Relaxed structures from a DFT study of In on Zn's site in MgZn7Se8 (F-43m)

They can include metastable forms and reference structures, such as a clean host or a free molecule. Learned potentials proposed many of the starting structures, and made any amorphous part.

A periodic cell (InMg4Se32Zn27, charge -1), relaxed in HSE06:
64
Lattice="0 11.4043 0 -11.4043 0 0 0 0 11.4043" pbc="T T T"
Zn -2.849 2.823 0.019
Mg -5.711 5.695 0.02
Zn -2.877 8.527 0.041
Zn -8.581 8.553 0.019
Mg -0.011 11.392 0.018
Se -4.267 1.366 1.396
Se -9.95 1.455 1.437
Se -1.382 4.256 1.389
Se -10.039 7.136 1.396
Se -7.149 10.021 1.388
Se -7.169 4.234 1.476
Se -4.269 7.135 1.495
Se -1.466 9.938 1.475
Zn -5.745 2.725 2.805
Zn -8.68 5.659 2.805
Zn -0.011 2.821 2.853
Zn -2.846 5.619 2.851
Zn -0.035 8.526 2.885
Zn -5.785 8.558 2.853
Zn -8.583 11.393 2.852
Zn -2.878 11.37 2.885
Se -4.093 3.908 4.1
Se -7.497 7.311 4.101
Se -7.195 1.424 4.273
Se -1.388 1.366 4.273
Se -9.978 4.207 4.273
Se -1.489 7.133 4.278
Se -4.271 9.914 4.278
Se -10.038 10.017 4.273
In -5.065 6.339 5.075
Zn -11.365 0.039 5.733
Mg -0.01 5.691 5.718
Mg -5.71 11.394 5.72
Zn -2.798 2.726 5.75
Zn -8.463 2.938 5.76
Zn -8.68 8.607 5.751
Zn -2.84 8.563 5.793
Se -6.973 4.431 6.982
Se -9.933 1.469 7.13
Se -4.265 1.425 7.203
Se -1.468 4.234 7.176
Se -9.981 7.138 7.202
Se -7.169 9.935 7.175
Se -1.38 10.024 7.158
Se -4.087 7.315 7.505
Zn -5.75 2.941 8.473
Zn -8.466 5.653 8.47
Zn -8.547 0.02 8.558
Zn -11.384 2.854 8.557
Zn -0.009 8.557 8.591
Zn -2.848 11.395 8.59
Zn -2.796 5.66 8.685
Zn -5.744 8.606 8.685
Se -7.12 1.469 9.943
Se -9.936 4.282 9.942
Se -1.431 1.457 9.957
Se -4.266 4.212 9.987
Se -7.193 7.137 9.985
Se -1.389 7.138 10.046
Se -9.945 9.972 9.958
Se -4.267 10.014 10.045
Zn -5.724 0.035 11.375
Zn -8.549 2.855 11.39
Zn -11.368 5.678 11.374

A periodic cell (InMg4Se32Zn27, net moment 1 μB), relaxed in HSE06:
64
Lattice="0 11.4043 0 -11.4043 0 0 0 0 11.4043" pbc="T T T"
Zn -2.851 2.841 0.002
Mg -5.699 5.705 -0.001
Zn -8.563 8.552 0
Zn -2.853 8.551 0.009
Se -4.266 1.397 1.398
Se -9.947 1.457 1.449
Se -7.156 4.247 1.448
Se -1.402 4.266 1.395
Se -10.008 7.138 1.397
Se -7.138 10.003 1.394
Se -1.454 9.95 1.449
Se -4.249 7.155 1.463
Zn -5.718 2.793 2.796
Zn -0.005 2.845 2.845
Zn -8.613 5.686 2.795
Zn -2.816 5.691 2.812
Zn -0.014 8.546 2.847
Zn -5.714 8.589 2.811
Zn -8.559 11.399 2.844
Zn -2.857 11.39 2.848
Se -4.145 4.111 4.137
Se -7.296 7.26 4.135
Se -7.161 1.45 4.242
Se -9.954 4.243 4.243
Se -1.464 7.153 4.247
Se -4.252 9.939 4.246
Se -1.405 1.4 4.257
Se -10.005 9.999 4.256
Zn -11.401 0.003 5.688
Mg -5.698 0.004 5.697
Zn -8.588 2.816 5.695
Zn -2.802 2.796 5.711
Mg -11.401 5.705 5.697
In -5.661 5.746 5.654
Zn -8.61 8.602 5.71
Zn -2.816 8.588 5.708
Se -9.994 1.409 7.128
Se -1.4 10.004 7.132
Se -4.246 1.453 7.158
Se -7.218 4.185 7.214
Se -1.454 4.248 7.152
Se -9.951 7.157 7.157
Se -7.154 9.947 7.151
Se -4.14 7.259 7.29
Zn -0.003 2.845 8.547
Zn -8.555 11.398 8.545
Zn -5.699 2.817 8.586
Zn -8.587 5.704 8.585
Zn -2.801 5.686 8.609
Zn -5.714 8.599 8.608
Zn -0.004 8.555 8.555
Zn -2.848 11.399 8.556
Se -1.452 1.455 9.944
Se -9.948 9.951 9.944
Se -7.138 1.409 9.986
Se -4.247 4.243 9.952
Se -9.994 4.265 9.987
Se -1.402 7.14 10.001
Se -7.16 7.156 9.951
Se -4.263 10.001 10.001
Mg -11.4 0.003 11.399
Zn -5.703 0.004 11.393
Zn -8.555 2.848 11.4
Zn -11.401 5.699 11.393

A periodic cell (InMg4Se32Zn27, charge +1), relaxed in DD-RSH-CAM:
64
Lattice="0 11.4043 0 -11.4043 0 0 0 0 11.4043" pbc="T T T"
Zn -8.556 2.849 0.003
Zn -0.003 5.698 -0.001
Zn -5.705 11.401 -0.001
Se -4.272 1.422 1.418
Se -9.954 1.451 1.449
Se -7.143 4.261 1.435
Se -1.424 4.268 1.42
Se -9.982 7.132 1.418
Se -4.254 7.151 1.436
Se -7.136 9.98 1.419
Se -1.444 9.961 1.441
Zn -8.557 0.001 2.846
Zn -11.403 2.849 2.849
Zn -5.739 2.811 2.807
Zn -8.594 5.664 2.806
Zn -2.812 5.738 2.805
Zn -5.667 8.593 2.807
Zn -0.003 8.556 2.841
Zn -2.848 11.401 2.843
Se -4.216 4.222 4.209
Se -1.441 7.148 4.248
Se -7.183 7.187 4.208
Se -4.254 9.963 4.25
Se -7.149 1.443 4.251
Se -1.421 1.423 4.265
Se -9.959 4.255 4.254
Se -9.982 9.982 4.263
Mg -5.698 0.005 5.692
Zn -8.6 2.801 5.666
Zn -2.811 2.812 5.731
Mg -11.4 5.706 5.692
In -5.709 5.695 5.705
Zn -8.592 8.593 5.73
Zn -2.812 8.591 5.661
Zn -0.002 11.401 5.697
Se -9.985 1.418 7.133
Se -4.257 1.446 7.143
Se -1.438 4.259 7.138
Se -9.959 7.148 7.143
Se -7.145 9.965 7.138
Se -1.424 9.981 7.128
Se -7.197 4.205 7.192
Se -4.213 7.187 7.181
Zn -2.852 0.001 8.55
Zn -5.67 2.804 8.599
Zn -0.007 2.846 8.551
Zn -8.602 5.732 8.595
Zn -2.81 5.663 8.59
Zn -5.739 8.592 8.588
Zn 0.001 8.553 8.551
Zn -8.556 11.396 8.552
Se -1.454 1.451 9.949
Se -9.952 9.949 9.949
Se -7.139 1.42 9.982
Se -9.985 4.266 9.98
Se -4.256 4.254 9.958
Se -7.15 7.146 9.955
Se -1.421 7.133 9.977
Se -4.271 9.982 9.976
Mg -11.397 0.006 11.393
Zn -2.851 2.845 11.401
Mg -5.698 5.706 11.397
Zn -8.557 8.55 11.4
Zn -2.846 8.559 11.402

A periodic cell (InMg4Se32Zn27, charge -1), relaxed in DD-RSH-CAM:
64
Lattice="0 11.4043 0 -11.4043 0 0 0 0 11.4043" pbc="T T T"
Zn -2.849 2.824 0.019
Mg -5.71 5.696 0.017
Zn -2.879 8.526 0.041
Zn -8.579 8.553 0.019
Mg -0.011 11.393 0.017
Se -9.955 1.45 1.432
Se -4.268 1.366 1.396
Se -1.386 4.26 1.393
Se -10.039 7.135 1.396
Se -7.145 10.017 1.392
Se -7.161 4.242 1.47
Se -4.276 7.128 1.489
Se -1.46 9.944 1.469
Zn -5.751 2.723 2.807
Zn -8.681 5.653 2.807
Zn -0.011 2.823 2.853
Zn -2.854 5.622 2.858
Zn -0.034 8.524 2.886
Zn -5.783 8.55 2.86
Zn -8.581 11.393 2.852
Zn -2.88 11.37 2.887
Se -4.106 3.911 4.113
Se -7.494 7.298 4.114
Se -7.195 1.417 4.284
Se -1.388 1.366 4.274
Se -9.985 4.208 4.284
Se -1.483 7.125 4.286
Se -4.279 9.921 4.286
Se -10.038 10.017 4.273
In -5.065 6.339 5.074
Zn -11.362 0.042 5.737
Mg -0.007 5.692 5.716
Mg -5.709 11.397 5.719
Zn -2.8 2.725 5.756
Zn -8.451 2.95 5.763
Zn -8.681 8.605 5.756
Zn -2.847 8.556 5.79
Se -6.94 4.463 6.95
Se -9.925 1.477 7.129
Se -4.276 1.419 7.202
Se -1.463 4.242 7.168
Se -9.987 7.128 7.202
Se -7.161 9.941 7.167
Se -1.383 10.021 7.154
Se -4.1 7.302 7.502
Zn -5.753 2.953 8.461
Zn -8.454 5.649 8.458
Zn -8.546 0.019 8.557
Zn -11.385 2.856 8.556
Zn -0.01 8.557 8.59
Zn -2.848 11.394 8.589
Zn -2.798 5.654 8.686
Zn -5.75 8.604 8.686
Se -7.119 1.477 9.936
Se -9.928 4.284 9.935
Se -1.427 1.452 9.962
Se -4.277 4.213 9.994
Se -7.193 7.126 9.991
Se -1.389 7.137 10.045
Se -9.951 9.977 9.963
Se -4.268 10.014 10.044
Zn -5.729 0.037 11.373
Zn -8.548 2.856 11.391
Zn -11.366 5.674 11.372

A periodic cell (InMg4Se32Zn27, net moment 1 μB), relaxed in DD-RSH-CAM with forces of up to 0.11 eV/Å left:
64
Lattice="0 11.4043 0 -11.4043 0 0 0 0 11.4043" pbc="T T T"
Zn -2.851 2.842 0.001
Zn -2.854 8.55 0.01
Zn -8.562 8.551 0
Se -4.266 1.397 1.399
Se -9.953 1.452 1.445
Se -7.148 4.255 1.442
Se -1.404 4.266 1.397
Se -10.008 7.137 1.398
Se -7.138 10.001 1.395
Se -1.447 9.957 1.443
Se -4.257 7.148 1.459
Zn -5.72 2.794 2.797
Zn -0.004 2.846 2.845
Zn -8.612 5.684 2.796
Zn -2.819 5.692 2.815
Zn -0.015 8.545 2.848
Zn -5.714 8.586 2.814
Zn -8.558 11.4 2.844
Zn -2.858 11.39 2.849
Se -4.153 4.114 4.144
Se -7.292 7.252 4.141
Se -7.155 1.444 4.25
Se -1.407 1.401 4.256
Se -9.96 4.249 4.251
Se -1.461 7.145 4.254
Se -4.259 9.943 4.254
Se -10.004 9.998 4.255
Zn -11.4 0.004 5.688
Mg -5.697 0.005 5.695
Zn -8.584 2.82 5.695
Zn -2.804 2.797 5.713
Mg -11.4 5.706 5.696
In -5.658 5.749 5.65
Zn -8.609 8.6 5.712
Zn -2.819 8.585 5.708
Se -9.992 1.41 7.128
Se -1.448 4.256 7.144
Se -7.145 9.953 7.143
Se -1.401 10.003 7.131
Se -4.253 1.447 7.152
Se -7.206 4.196 7.203
Se -9.957 7.15 7.152
Se -4.147 7.252 7.286
Zn -0.004 2.846 8.546
Zn -8.554 11.396 8.544
Zn -5.698 2.82 8.583
Zn -8.583 5.704 8.582
Zn -2.802 5.684 8.608
Zn -5.716 8.598 8.607
Zn -0.004 8.554 8.554
Zn -2.849 11.4 8.554
Se -9.954 9.956 9.95
Se -7.139 1.411 9.984
Se -1.447 1.449 9.95
Se -4.255 4.249 9.958
Se -9.992 4.264 9.985
Se -7.155 7.148 9.956
Se -1.403 7.141 10.001
Se -4.263 10 10
Mg -11.398 0.004 11.398
Zn -5.704 0.004 11.392
Zn -8.553 2.85 11.402
Zn -11.4 5.698 11.392
Mg -5.698 5.707 11.402
